We ran HSE06 on ScBaLiP$_2$ (I$\bar{4}$m2, no. 119) and found that its atomic volume is 23.5 Å³/atom.
We ran PBEsol on CuNO$_3$ (R$\bar{3}$c, no. 167) (remark: without LO-TO splitting) and found that its highest optical phonon frequency at Γ is 1256 cm⁻¹.
We ran AM05 on La$_2$AsTe (P4/mmm, no. 123) (on the lattice of La2AsSe) and found that its DOS near E$_F$ (about ±0.2 eV) is 0.394 states/eV per atom and its avg. Fermi velocity v$_F$ is 6.655 10⁵ m/s.
When Al$_2$Ca$_3$Te$_6$ (R3, no. 146) (-1% biaxial strain in the (0001) plane) is calculated with vdW-DF3-opt2, the theoretical minimum direct energy gap is 1.127 eV.